With TM, we obtain for B₅As₃Sb₂(1 0 0) (C2) (7.8 Å thick film) an ionization energy of 5.2 eV. With r²SCAN, we obtain for a neutral P vacancy (site 1 of 2) in Ga5AlP2As4 (Pmm2) (24-atom cell, from the pure elements) a formation energy of 3.3 eV. Calculations on Hg substituting for Ga (5-fold site) in Ca2CuGa3Al4 (C222) (1 in 9) with LDA yield a density of states within about 0.4 eV of the Fermi level of 0.286 states/eV per atom. Calculations on the (11-20) surface of V2CoNi2Si4 (P3m1) (7.5 Å film) with PBEsol yield a density of states within about 0.2 eV of the Fermi level of 0.719 states/eV per atom, a spin polarisation near the Fermi level of 8.44 % and a largest spin moment on one atom of 2.221 μB. With r²SCAN, we obtain for SrInN(1 0 0) (P4/nmm) (9.6 Å thick film) (remark: doubtful) a density of states within about 0.2 eV of the Fermi level of 0.251 states/eV per atom. With r²SCAN, we obtain for Fe₅Pt₄Pd (P4/mmm) a bulk modulus of 206 GPa. Calculations on TaFeIr₆ (Pmma) with PET-OMat-S (machine-learned potential) (remark: not the ground state) yield a bulk modulus of 287 GPa. Calculations on La₅YAg₄(1 0 1) (P4/mmm) (11.0 Å thick film) with r²SCAN yield a work function of 3.3 eV. With PET-MAD-S 1.6 (machine-learned potential), we obtain for Ca₄Au₅In(1 1 0) (P4/mmm) (5.0 Å thick film) a surface energy of 0.6 J/m². With r²SCAN, we obtain for a Te substitutional on Al in AgAlO₂ (P6₃/mmc) (substituted fraction x = 1/8) a lattice constant a of 2.944 Å, a lattice constant c of 12.57 Å, a mean distance from the doped site to its 6 nearest neighbours of 2.123 Å and a change in volume per atom of 7.130 %. Calculations on BiPO₄(1 0 0) (Cmcm) (7.0 Å thick film) with MACE-MPA-0+D3(BJ) (machine-learned potential) yield a surface energy of 0.6 J/m². Calculations on a nanosheet of Mn₂Ga₂Se₅ (P3̄m1) (N = 2 layers) with MS0 (remark: not the ground state; doubtful) yield a spin polarisation near the Fermi level of 67.19 %. Calculations on IrPdCuGa (F4̄3m) with BEEF-vdW (remark: doubtful: it includes the strain energy of another functional's geometry) yield a formation energy of -0.3 eV per atom. Calculations on P substituting for O in AlVO4 (F-43m) (1 in 16) with HSE06 yield a calculated gap between filled and empty levels of 2.325 eV, a net spin moment of the cell of 1 μB and a largest spin moment on one atom of 0.472 μB. Calculations on the (10-10) surface of YAgSn (P63mc) (8.1 Å film) with WC yield a density of states within about 0.2 eV of the Fermi level of 0.544 states/eV per atom. With r²SCAN, we obtain for a sheet of CrI3 a largest spin moment on one atom of 3.188 μB. Calculations on a neutral Fe-on-Pt antisite (next to 10 Fe and 2 Mn) in MnFe8Pt3 (Cmmm) (24-atom cell) with HSE06 (remark: not the ground state) yield a density of states within about 0.4 eV of the Fermi level of 0.349 states/eV per atom, a spin polarisation near the Fermi level of -54.42 %, a net spin moment of the cell of 61.93 μB and a largest spin moment on one atom of 3.925 μB. Calculations on a La substitutional on Nb in δ′-NbN (substituted fraction x = 1/18) with r²SCAN yield a lattice constant a of 3.009 Å, a lattice constant c of 5.603 Å, a mean distance from the doped site to its 6 nearest neighbours of 2.399 Å and a change in volume per atom of 3.080 %. Calculations on Ga₂Ti₂O₇(0 1 0) (P2₁/c) (4.9 Å thick film) with HSE06 yield a surface energy of 0.7 J/m². With AM05, we obtain for the neutral Al vacancy in Ti₂Al (P6̄2m) (simulation box of 36 atoms) a density of states within about 0.4 eV of the Fermi level of 0.986 states/eV per atom. Calculations on a neutral Pb-on-Se antisite defect (next to 2 Cd and 4 Sn) in PbCdSn₂Se₄ (Pmmm) (pure-element reservoirs, 32-atom supercell) with r2SCAN+rVV10 (remark: doubtful) yield a formation energy of 2.1 eV. Calculations on Sr2Cu2HfSe5 (C2/m) with PET-OMat-S (machine-learned potential) yield a shear modulus (Hill average) of 23.99 GPa, a Young's modulus (Hill average) of 61.39 GPa, a Poisson's ratio (Hill average) of 0.279, a longitudinal speed of sound in a polycrystal of 3.569 km/s, a transverse speed of sound in a polycrystal of 1.975 km/s and an elastic Debye temperature of 228.2 K. With HSE06, we obtain for Na₂HgF₄(0 1 0) (C2/m) (5.1 Å thick film) a calculated smallest direct gap of 3.355 eV. With LDA, we obtain for CaO₂(0 1 0) (C2/c) (7.1 Å thick film) (remark: doubtful: it includes the strain energy of another functional's geometry) a surface energy of 1.4 J/m².